Simulation summary

Within rev-vdW-DF2, the surface reaction N2O* → N2* + O* on the (111) face of iridium at an initial methylcyclopentadienyl (MeCp) coverage of 1.9 nm⁻² (1.61 nm² surface supercell) (remark: not checked against measurements) is found to have a reaction energy at infinite separation of the adsorbed species of -2.02 eV.